Computed values

* RbTlSe (P3m1): r2SCAN+rVV10 electron effective mass in the ab plane 0.35 mₑ, m_e*[001] 0.45 mₑ